Simulation summary

HoAlSiO (space group P4/nmm, No. 129), temperature: 300, doping: 20; PBEsol (remark: 4f levels left out); n-type conductivity mass at 300 K and a doping level of 10²⁰ cm⁻³ 0.28 m0; complexity factor Nv*K* at an electron doping level of 10²⁰ cm⁻³ and T = 300 K 3.8; p-type conductivity mass at 300 K and a doping level of 10²⁰ cm⁻³ 0.31 m0; p-type Fermi surface complexity factor Nv*K* at 10²⁰ cm⁻³ and 300 K 16.5; two-signed thermoelectric power at T = 300 K 0 μV/K
LaNb4O6 (space group P4/mmm, No. 123); r2SCAN; ΔHf -2.64 eV/atom
AcAl2Si2 (space group P-3m1, No. 164); PBEsol; smallest principal value of the phonon-limited resistivity tensor at 300 K 13.42 micro-ohm cm; resistivity anisotropy ρ_max/ρ_min 4.59; ρph(77 K) from Ziman's resistivity formula 2.57 micro-ohm cm; relative temperature coefficient of the electron-phonon resistivity, d(ln ρ)/dT, at 300 K 0.38 % per K; Drude transport lifetime τtr at T = 300 K 13.5 fs; Drude plasma frequency ωp from PBEsol 4.47 eV
ScTeI (space group Pmmn); r²SCAN+D4; cell volume per atom 34.2 A^3/atom
AgZn2GaTe4 (space group P-42m); DD-r²SCANH with spin-orbit coupling; DD-r²SCANH Eg(min. direct) − Eg(fundamental) 0.11 eV
ordered Na0.5Li0.5ZnP (space group P63mc, No. 186); r²SCAN, of the electrons alone, at long wavelengths; double refraction 0.552; optical refractive index 2.827
BiI2Br (space group C2/m); HSE06; calculated band gap Eg 2.41 eV
TlCrSn2S6 (space group P-31m, No. 162); r²SCAN+rVV10; ρ 4.29 g/cc; ΔE vs. competing phases 0 meV/atom; crystal binding energy relative to isolated atoms 3.82 eV/atom
gallium selenide (space group Pnnm, No. 58); HSE06; calculated minimum vertical gap between the valence and conduction bands 2.21 eV; ρ 4.64 g/cc; ΔE vs. competing phases 95 meV/atom [lab value: GaSe (hexagonal, P63/mmc): density 5.03 g/cm³; GaSe (ε, P-6m2): smallest direct gap 2.03 eV (single crystal, 300 K, from excitonic lineshape fit to absorption edge, E perpendicular to c, optical absorption)]
SnNbS2 (space group P63/mmc, No. 194); r²SCAN, for the best-conducting or the mean polarisation; Epl of the lowest plasmon mode (best-conducting or average polarization) 3.99 eV
chalcopyrite AgFeSe2 (space group I-42d); a calculation of effective masses (r²SCAN on HSE06's structure, without spin-orbit coupling); average hole effective mass 0.87 m0; hole effective mass in the lightest direction 0.80 m0; effective hole mass mh* along the direction of largest mass 1.06 m0; hole density-of-states effective mass 1.35 m0; vertical energy spacing from the valence band edge to the next band below 0.14 eV; smallest separation ΔE_min to the next band for near-edge hole states 0.05 eV
ordered Hf0.5Zr0.5N (space group R-3m, No. 166); PBEsol; ωln 29.3 meV; clean-limit London penetration depth 31 nm; ξ0 (clean limit) 111 nm; relative spread of the superconducting gap Δk across the Fermi surface 42 %; λ⟨ω²⟩ 1092 meV²